Formula; Symmetry; Theory; Magnetization M [μB per atom]
SrReN3; C2/c; r2SCAN; 0.00